{"compound": "Ag₂SnPbBr₆", "space_group": "#8", "method": "B1WC", "calculated E_gap [eV]": 3.5}